First-principles data

r²SCAN predicts that Hf3Ru4Ga in Pmmm has an elastic constant C44 of 123 GPa, an elastic constant C55 of 94.4 GPa and an elastic constant C66 of 89.9 GPa.

r2SCAN+rVV10 gives La6P3SeS2 in C2/m an elastic constant C11 of 177 GPa, an elastic constant C12 of 28.5 GPa, an elastic constant C13 of 33.0 GPa, an elastic constant C22 of 140 GPa, an elastic constant C23 of 74.8 GPa and an elastic constant C33 of 133 GPa.

r²SCAN predicts that As2LuNi4 in P4_2/mnm, #136 has an elastic constant C11 of 225 GPa, an elastic constant C12 of 126 GPa, an elastic constant C13 of 132 GPa, an elastic constant C33 of 269 GPa, an elastic constant C44 of 79.0 GPa and an elastic constant C66 of 78.9 GPa.

r2SCAN+rVV10 gives ReBr3 in R-3m an elastic constant C11 of 36.1 GPa, an elastic constant C12 of 15.9 GPa, an elastic constant C13 of 10.5 GPa, an elastic constant C33 of 13.1 GPa, an elastic constant C44 of 10.3 GPa and an elastic constant C14 of -4.2 GPa.

r2SCAN+rVV10 gives caesium bismuth bromide perovskite an elastic constant C11 of 25.7 GPa, an elastic constant C12 of 10.2 GPa, an elastic constant C13 of 10.3 GPa, an elastic constant C33 of 29.3 GPa, an elastic constant C44 of 8.5 GPa and an elastic constant C14 of 0.5 GPa.

r2SCAN+rVV10 predicts that selenium(IV) oxide in P2_12_12_1, #19 has an elastic constant C44 of 31.8 GPa, an elastic constant C55 of 15.9 GPa and an elastic constant C66 of 11.8 GPa.

r2SCAN+U predicts that usovite-type Ba2CaCr2CuF14 has an elastic constant C46 of 0.1 GPa.

r²SCAN predicts that Fe8Co2Ge in C2/m has an elastic constant C44 of 123 GPa, an elastic constant C55 of 110 GPa, an elastic constant C66 of 125 GPa, an elastic constant C15 of 42.2 GPa, an elastic constant C25 of 6.4 GPa and an elastic constant C35 of -35.8 GPa.